DFT results

Crystal; Symmetry; Functional; Magnetic moment [Bohr magnetons per atom]
rhombohedral Co5CrO8; #166; DFT (r2SCAN); 0.0